hafnium (Hf) (P63/mmc, #194), germanium diffusing by the vacancy mechanism, substituting for Hf, as a complex with a vacant Hf site by DFT (r2SCAN) → transition-state germanium magnetic moment 0 μ_B, V_rel (saddle point) -11.8 Å³, d_min(Ge-Hf) at the TS 2.72 Å